v2-sregTM run on Na2MnTiS4 [#10], Ag replacing Mn, 1/4 substitution finished: density of states within about 0.4 eV of the Fermi level = 0.311 states/eV per atom, spin polarisation near the Fermi level = 12.69 %, net spin moment of the cell = 4.533 μB, largest spin moment on one atom = 4.127 μB
DFT-LDA run on LaPd2Al3 [#191], In replacing Al, 16.7% In-doped finished: density of states within about 0.4 eV of the Fermi level = 0.482 states/eV per atom
r2SCAN meta-GGA run on Ca6FeN5 [P63/mcm], neutral F interstitial, 24-atom cell (remark: doubtful: the average over energy may be far from the value at the Fermi level itself, and can even change the other way) finished: density of states within about 0.4 eV of the Fermi level = 0.124 states/eV per atom, spin polarisation near the Fermi level = 85.83 %
DFT (PBEsol) run on InCoSb [#216], neutral vacancy on the In sublattice, 24 atoms/cell finished: density of states within about 0.4 eV of the Fermi level = 0.847 states/eV per atom
HSE06 hybrid DFT run on Fe3Co [#12], Cu replacing Fe (site 2 of 3), 1/24 substitution finished: density of states within about 0.4 eV of the Fermi level = 0.325 states/eV per atom, spin polarisation near the Fermi level = -40.59 %, net spin moment of the cell = 77.85 μB, largest spin moment on one atom = 3.051 μB
r2SCAN meta-GGA run on Ta3NbC2N2 [#156], neutral antisite C on the N sublattice (next to 4 Ta), 32 atoms/cell finished: density of states within about 0.4 eV of the Fermi level = 0.536 states/eV per atom
r2SCAN-L run on TiCoPdGa [#119] (remark: doubtful: the average over energy may be far from the value at the Fermi level itself, and can even change the other way) finished: density of states within about 0.4 eV of the Fermi level = 0.596 states/eV per atom
DFT (PBEsol) run on In6Al2N5P3 [#8], neutral vacancy on the P sublattice (site 2 of 3), 32 atoms/cell finished: density of states within about 0.4 eV of the Fermi level = 0.116 states/eV per atom
HSE03 run on Rh2PtAl [#119], Pb replacing Al, 1/8 substitution finished: density of states within about 0.4 eV of the Fermi level = 0.809 states/eV per atom
HSE06 hybrid DFT run on Ru5CuAl6 [#71], neutral O interstitial, 24 atoms/cell finished: density of states within about 0.4 eV of the Fermi level = 0.246 states/eV per atom
HSE06 hybrid DFT run on Mg3Sc2Ru [#123], Cd replacing Mg (next to 12 Mg), 1/27 substitution finished: density of states within about 0.4 eV of the Fermi level = 0.342 states/eV per atom
r2SCAN+SOC run on Pt3Si [#12], Sn replacing Si, 1/8 substitution finished: density of states within about 0.4 eV of the Fermi level = 0.310 states/eV per atom
rVV10 run on Sb8Te3 [#166], Nb replacing Sb (site 2 of 4), 12.5% Nb-doped finished: density of states within about 0.4 eV of the Fermi level = 0.576 states/eV per atom
vdW-DF3-opt1 run on Sn3Ge2 [#5] finished: density of states within about 0.4 eV of the Fermi level = 0.114 states/eV per atom
vdW-DF2 run on ZrRh6Ge4 [#187] finished: density of states within about 0.4 eV of the Fermi level = 0.492 states/eV per atom
DFT (PBEsol) run on Nb3Si2 [P4/mbm], Na substituting for Si, 1 in 12 finished: density of states within about 0.4 eV of the Fermi level = 0.553 states/eV per atom
r2SCAN+rVV10 run on Ca4Au3Zn [#25] finished: density of states within about 0.4 eV of the Fermi level = 0.554 states/eV per atom
r2SCAN-L run on TiRu2Pt2Al3 [P4mm] finished: density of states within about 0.4 eV of the Fermi level = 0.344 states/eV per atom
r2SCAN meta-GGA run on PtZn2Al [#194], Sn replacing Al, 1/8 substitution finished: density of states within about 0.4 eV of the Fermi level = 0.204 states/eV per atom
rev-vdW-DF2 run on Ta2RuCoNi4 [Cmmm] finished: density of states within about 0.4 eV of the Fermi level = 0.656 states/eV per atom
DFT (PBEsol) run on W3Ag [#221], Nb replacing W, 1/24 substitution finished: density of states within about 0.4 eV of the Fermi level = 0.615 states/eV per atom
BEEF-vdW run on Si5C [Cmc21], neutral F interstitial, 60-atom cell finished: density of states within about 0.4 eV of the Fermi level = 0.094 states/eV per atom
r2SCAN meta-GGA run on Ba2PdAu6Si [#166], neutral vacancy on the Ba sublattice, 30 atoms/cell finished: density of states within about 0.4 eV of the Fermi level = 0.316 states/eV per atom
DFT (PBEsol) run on Hf3Zr2Se6Te4 [#156] finished: density of states within about 0.4 eV of the Fermi level = 0.233 states/eV per atom
r2SCAN meta-GGA run on Ti6AlSn [#164] finished: density of states within about 0.4 eV of the Fermi level = 0.972 states/eV per atom
DFT (PBEsol) run on Sc2CoAl3 [#194], Ni replacing Co, 16.7% Ni-doped finished: density of states within about 0.4 eV of the Fermi level = 0.770 states/eV per atom
DFT (PBEsol) run on Zr7TiCo4 [#12], short dopant–dopant distance finished: density of states within about 0.4 eV of the Fermi level = 1.196 states/eV per atom, interaction energy of the pair (negative for attraction) = -0.053 eV
DFT (PBEsol) run on Ti2Al5 [I4/mmm], neutral Ti vacancy, 35-atom cell finished: density of states within about 0.4 eV of the Fermi level = 0.661 states/eV per atom
HSE06 hybrid DFT run on Nb14WZn [#123], neutral H interstitial, 32 atoms/cell finished: density of states within about 0.4 eV of the Fermi level = 0.816 states/eV per atom
HSE06 hybrid DFT run on V3AlC2 [#194], neutral antisite vanadium on the Al sublattice, 48 atoms/cell finished: density of states within about 0.4 eV of the Fermi level = 0.372 states/eV per atom
r2SCAN meta-GGA run on Ge3SiC [#8], Al replacing Si (next to 1 C), 16.7% Al-doped finished: density of states within about 0.4 eV of the Fermi level = 0.074 states/eV per atom
DFT (PBEsol) run on Fe4CoNi11 [P4/mmm], Cu substituting for Fe (site 3 of 3), 12.5% Cu finished: density of states within about 0.4 eV of the Fermi level = 0.855 states/eV per atom, spin polarisation near the Fermi level = -56.58 %, net spin moment of the cell = 36.97 μB, largest spin moment on one atom = 2.869 μB